DFT results

Calculations on an In atom (bonded to 6 O at 2.07 to 2.38 Å) in amorphous InGaZnO4 quenched at 3 K/ps (defect-free, quenched sample 3) with LAK on r2SCAN geometries (remark: such values missed their lab check, which had only other elements; a learned potential made the glass) yield a ¹¹⁵In quadrupolar coupling constant C_Q of -97 MHz.
With r2SCAN with semicore states, we obtain for an In atom (bonded to 5 O at 2.07 to 2.29 Å) in amorphous In-Ga-Zn oxide (In:Ga:Zn = 2:1:1) (defect-free, quenched sample 5) (remark: such values missed their lab check, which had only other elements; a learned potential made the glass) a ¹¹⁵In quadrupolar coupling constant C_Q of -236 MHz.
Calculations on an In atom (bonded to 6 O at 2.16 to 2.25 Å) in non-crystalline In–Ga–Zn oxide with [In]:[Ga]:[Zn] = 4:2:3 (defect-free, quenched sample 6) with r²SCAN (remark: such values missed their lab check, which had only other elements; a learned potential made the glass) yield a ¹¹⁵In quadrupolar coupling constant C_Q of -141 MHz and an electric field gradient asymmetry parameter of 0.39.